Calculated properties

* (100) NbGeAs surface (P4/nmm), 7.1 Å slab: HSE06 hybrid DFT (remark: doubtful: it includes the strain energy of another functional's geometry) surface energy σ 1.73 J/m^2
* V5Mo2 (C2/m), (100) surface, 9.0 Å film: r2SCAN meta-GGA surface energy σ 3.08 J/m^2